Q: What does r2SCAN+rVV10 give for a gain peak (mostly the umbrella of CH3 bonded to Si) in the infrared difference spectrum (after less before, reacting groups only, field normal to the surface, 20 cm-1 line width) of the step SiH3CH3(g) → SiH2CH3* + H* (at an adatom and the nearest rest atom (bare Si and bare Si)) on clean adatom-bearing Si(111)-2×2 (1.5 nm² cell) (remark: not checked against measurements; the product may have lower forms)?
A: The infrared intensity gained (per cell, as that of one line of the same height) is 1.8 km/mol.